First-principles data

MgScNO in Pbcm, no. 57
functional: TASK
remark: doubtful
hole conductivity effective mass (directional harmonic mean): 0.513 m_e

ScCsSe2 in R-3m, no. 166
functional: SCAN+rVV10
hole conductivity effective mass (directional harmonic mean): 0.420 m_e

AuRhSe2 in P63/mmc, no. 194
functional: r2SCAN meta-GGA
hole conductivity effective mass (directional harmonic mean): 1.012 m_e
Voigt–Reuss–Hill shear modulus: 27.21 GPa
isotropic Young's modulus in the Voigt–Reuss–Hill (VRH) scheme: 74.50 GPa
C11: 121.2 GPa
C12: 51.99 GPa
C13: 76.50 GPa

CO2 in Pa-3, no. 205, at p = 0.5 GPa
functional: MS2
remark: doubtful
hole conductivity effective mass (directional harmonic mean): 4.866 m_e

tetragonal YNbO4, (001) biaxial strain, ε = -2%
functional: r2SCAN meta-GGA
remark: doubtful
hole conductivity effective mass (directional harmonic mean): 1.986 m_e

Hf4O4TeS3 in I4mm, no. 107
functional: rev-vdW-DF2
hole conductivity effective mass (directional harmonic mean): 0.470 m_e
50th-percentile optical transition energy: 5.090 eV

Tl2MnF4 in I4/mmm, no. 139
functional: LDA+U
hole conductivity effective mass (directional harmonic mean): 1.111 m_e
largest single-site spin moment (m_max): 4.659 Bohr magnetons

PtNi3O6 in R3, no. 146
functional: r²SCAN+rVV10
remark: not the ground state; doubtful: the gap is so narrow that the bands may be inverted
hole conductivity effective mass (directional harmonic mean): 0.865 m_e

C2H8MgN2O4Te2 in P21/c, no. 14, at p = 8 GPa
functional: r²SCAN+rVV10
remark: doubtful
hole conductivity effective mass (directional harmonic mean): 0.865 m_e

CsAgO2 in Pmmm, no. 47
functional: HSE12
remark: doubtful
hole conductivity effective mass (directional harmonic mean): 1.933 m_e

FeZnZr2O6 in R3
functional: r2SCAN meta-GGA
remark: doubtful
hole conductivity effective mass (directional harmonic mean): 5.345 m_e

LiBSe2 in I-42d, no. 122
functional: DFT (PBEsol)
hole conductivity effective mass (directional harmonic mean): 0.363 m_e
50th-percentile optical transition energy: 5.762 eV

fcc Ar, at p = 4.5 GPa
functional: rVV10
remark: doubtful
hole conductivity effective mass (directional harmonic mean): 1.457 m_e

PbGeBr4 in P2/m
functional: rVV10
remark: doubtful
hole conductivity effective mass (directional harmonic mean): 0.817 m_e

Na3AuS2 in R32, no. 155
functional: r2SCAN meta-GGA
hole conductivity effective mass (directional harmonic mean): 1.664 m_e

C14H10Br2 in P21/c, no. 14, at p = 0.5 GPa
functional: r²SCAN+D3(BJ)
hole conductivity effective mass (directional harmonic mean): 4.730 m_e

Mo3S4Se2 in Cm, +1.5% biaxial strain in the (001) plane
functional: r²SCAN+D3(BJ)
hole conductivity effective mass (directional harmonic mean): 0.770 m_e
elastic strain energy: 2.860 meV atom⁻¹
mean in-plane normal stress in the tension-positive convention: 1.694 GPa

C2H8ClNOPb in P-1, no. 2
functional: PBEsol+D3(BJ)
remark: doubtful
hole conductivity effective mass (directional harmonic mean): 5.824 m_e

In2GaSe2S in P3m1, no. 156, at p = 1 GPa
functional: r²SCAN+D3(BJ)
hole conductivity effective mass (directional harmonic mean): 0.264 m_e

Sr6TeS4Se in C2/m, no. 12, at p = 0.5 GPa
functional: r2SCAN meta-GGA
hole conductivity effective mass (directional harmonic mean): 0.541 m_e

KLiZn3O4 in Cm, no. 8, (001) biaxial strain, ε = +1%
functional: SG4
hole conductivity effective mass (directional harmonic mean): 1.087 m_e

2H-YCuO2, (0001) biaxial strain, ε∥ = -4.5%, ε⊥ = 0
functional: DFT-LDA
remark: doubtful
hole conductivity effective mass (directional harmonic mean): 1.633 m_e

ordered RbTe0.5Se0.5S2 in P1, no. 1, uniaxial strain ε = +2.4% along [001]
functional: r²SCAN+D3(BJ)-ATM
hole conductivity effective mass (directional harmonic mean): 1.298 m_e
elastic strain energy: 0.719 meV atom⁻¹
applied uniaxial stress (σ > 0 for tension): 0.308 GPa

SeO2 in Fdd2, no. 43
functional: DFT (PBEsol)
hole conductivity effective mass (directional harmonic mean): 1.647 m_e